Calculated properties

gaseous SnOBr2, name: dibromooxotin
functional: ωB97M-V//ωB97X-D3(BJ)
Br 4p share of the extra electron's orbital in the relaxed anion: 33 %
Sn 5s share of the extra electron's orbital in the relaxed anion: 30 %
Sn 5p share of the extra electron's orbital in the relaxed anion: 23 %
O 2p share of the extra electron's orbital in the relaxed anion: 9 %
root-mean-square radius of the extra electron's orbital in the relaxed anion: 2.2 Å